Computed values

With ωB97X-D3(BJ), we obtain for gaseous InMe2(hfac)⁻ (doublet, anion of: (hexafluoroacetylacetonato)dimethylindium) a In-C distance (center to ligand) of 2.155 Å, a In-O distance (center to ligand) of 2.110 Å, a C-In-C angle of 129 degrees, a smallest C-In-O angle of 107 degrees, a largest C-In-O angle of 108 degrees and a O-In-O angle of 92 degrees.

Calculations on gaseous InMe2(SiCl3)⁻ (doublet, anion of: dimethyl(trichlorosilyl)indium) with ωB97X-D3(BJ) yield a In-C distance (center to ligand) of 2.205 Å, a In-Si distance of 2.617 Å, a C-In-C angle of 113 degrees, a smallest C-In-Si angle of 105 degrees and a largest C-In-Si angle of 106 degrees.